Calculated properties

We ran BLYP on Ba5Pd2Bi [#69] and found that its N(E) within ~0.4 eV of EF is 0.766 states/eV per atom.
When As substituting for Si in La3FeAl3Si2 [P31m] (1 in 6) is calculated with DFT (PBEsol), the N(E) within ~0.4 eV of EF is 0.576 states/eV per atom.
When Ag2HgGeTeSSe2 [P1] is calculated with vdW-DF-cx (remark: doubtful: it includes the strain energy of another functional's geometry), the energy of mixing ΔE_mix (reference states: Ag2HgGeS2Se2 and Ag2HgGeTe2Se2, both in space group C2) is 5.027 meV/atom.
When a neutral Ni-site vacancy (10-fold site) in LaNb2Ni9 [#12] (cell size N_atoms = 36) is calculated with r2SCAN meta-GGA, the N(E) within ~0.4 eV of EF is 1.071 states/eV per atom.
We ran WC on a (11-20) thin film of MgZnIn (around 9 Å in thickness) and found that its calculated Eg is 0.00 eV.
We ran r2SCAN meta-GGA on the (100) facet of melilite-type Be2Pr2GeO7 (3.8-Å-thick slab) (remark: not the ground state) and found that its electron affinity (EA) is 2.85 eV.
When the (10-10) facet of PdNi2 [#164] (6.7-Å-thick slab) is calculated with PET-OMat-S (machine-learned potential), the surface formation energy is 1.72 J/m^2.
We ran r2SCAN meta-GGA on an Ag atom occupying a Ru lattice site in RuNiCu [#156] (1 out of 9) and found that its a-axis length is 2.602 Å, its lattice constant c is 6.223 Å, its average nearest-neighbor distance at the 12-coordinate dopant site is 2.635 Å and its volume change per atom is 0.972 %.